Simulation summary

Crystal; System; Theory; Remark; Segregation energy from a substitutional site in bulk MoSi2 (negative if bound) [eV]
Ru substituting for Si at the (114)[1-10] symmetric tilt grain boundary in C11b MoSi2; substituting on the most compressed Si site, one solute atom per 0.81 nm²; DFT (r2SCAN); "not checked against measurements; may not be fully relaxed"; -1.55